formula, system, functional, remark, initial-state contribution to the mean oxygen 1s binding-energy shift from the same atoms in the absence of the defect [eV]
a-GaZnO (Ga:Zn = 1:1), "12 non-hydroxyl O atoms (those within 4 Å of the defect) at interstitial H (charge +1; as a hydroxyl; nearest metals Zn at 2.3 Å, Zn at 2.4 Å, Zn at 2.4 Å, Zn at 2.6 Å and Ga at 3.6 Å)", DFT (r2SCAN), "not checked against measurements; a learned potential made the glass; without the cell's charged background, about 0.2 eV higher per unit of positive charge", 0.03
amorphous Ga2O3, "16 non-hydroxyl O atoms (those within 4 Å of the defect) at interstitial H (charge +1; as a hydroxyl; nearest metals Ga at 2.4 Å, Ga at 2.4 Å, Ga at 2.6 Å, Ga at 2.7 Å and Ga at 3.4 Å)", DFT (r2SCAN), "not checked against measurements; a learned potential made the glass; without the cell's charged background, about 0.2 eV higher per unit of positive charge", 0.17
amorphous phase of In-Ga-Zn-O with 3:2:1 cation stoichiometry, "11 O atoms (those within 4 Å of the defect) at an O vacancy (charge +2; the missing O was bonded to 3 In and 1 Zn; nearest metals In at 2.3 Å, In at 2.3 Å, Zn at 2.5 Å, In at 2.5 Å and Ga at 3.4 Å)", DFT (r2SCAN), "not checked against measurements; a learned potential made the glass; includes a lasting rearrangement of the glass; without the cell's charged background, about 0.2 eV higher per unit of positive charge", 0.11
a-InGaO (In:Ga = 2:1), "11 O atoms (those within 4 Å of the defect) at an O vacancy (charge +2; the missing O was bonded to 4 In; nearest metals In at 2.3 Å, In at 2.4 Å, In at 2.5 Å, In at 2.8 Å and In at 3.0 Å)", DFT (r2SCAN), "not checked against measurements; a learned potential made the glass; without the cell's charged background, about 0.2 eV higher per unit of positive charge", 0.24
a-InZnO (In:Zn = 1:2), "12 non-hydroxyl O atoms (those within 4 Å of the defect) at interstitial H (charge +1; as a hydroxyl; nearest metals Zn at 2.4 Å, Zn at 2.4 Å, Zn at 2.5 Å, Zn at 2.6 Å and In at 2.6 Å)", DFT (r2SCAN), "not checked against measurements; a learned potential made the glass; without the cell's charged background, about 0.2 eV higher per unit of positive charge", 0.18
amorphous phase of In-Ga-Zn-O with 10:1:1 cation stoichiometry, "11 O atoms (those within 4 Å of the defect) at interstitial H (charge -1; as H on metal; nearest metals In at 1.9 Å, In at 2.0 Å, Zn at 2.5 Å, In at 3.0 Å and In at 3.6 Å)", DFT (r2SCAN), "not checked against measurements; a learned potential made the glass; usually not the lowest form at this charge; without the cell's charged background, about 0.2 eV higher per unit of positive charge", -0.26
amorphous In-Ga-Zn oxide (In:Ga:Zn = 1:2:1), "15 O atoms (those within 4 Å of the defect) at an O vacancy holding one H (charge +1; as H on metal; the missing O was bonded to 1 In and 2 Zn; nearest metals Zn at 1.9 Å, In at 1.9 Å, Zn at 1.9 Å, Ga at 3.5 Å and Ga at 3.7 Å)", DFT (r2SCAN), "not checked against measurements; a learned potential made the glass; includes a lasting rearrangement of the glass; without the cell's charged background, about 0.2 eV higher per unit of positive charge", 0.10
amorphous In-Ga-Zn oxide (In:Ga:Zn = 3:1:1), "12 O atoms (those within 4 Å of the defect) at interstitial H (charge -1; as H on metal; nearest metals Zn at 1.9 Å, In at 1.9 Å, In at 2.1 Å, In at 3.1 Å and In at 3.2 Å)", DFT (r2SCAN), "not checked against measurements; a learned potential made the glass; usually not the lowest form at this charge; includes a lasting rearrangement of the glass; without the cell's charged background, about 0.2 eV higher per unit of positive charge", -0.02